methylated amorphous SiO2 (a model of SiOCH), with 2.8 Si-CH3 and 1.4 OH per nm², reaction O-H* + SiH3Cl → O-SiH2Cl* + H2, 1.45 nm² cell
functional: HSE06-D3(BJ)//r²SCAN+rVV10
remark: r2SCAN+rVV10 missed its lab check on barriers; one patch of a glass that a learned potential made; the slab may have a lower form
transition-state energy relative to the adsorbed state: 1.59 eV
TS energy relative to separated reactants: 1.04 eV

otherwise H-covered Si(001)-2×1 under +3.0% in-plane strain, reaction Cl* + H* → HCl(g) (recombinative desorption) with one atom from each of two neighbouring top atoms that aren't dimerised (SiH-Cl and SiH-H), cell cross-section 2.51 nm² parallel to the surface
functional: HSE06-D3(BJ)//r²SCAN+rVV10
remark: r2SCAN+rVV10 missed its lab check on barriers; a lower path may exist
barrier height: 2.23 eV
ΔE‡_rev (adsorbed products): 1.40 eV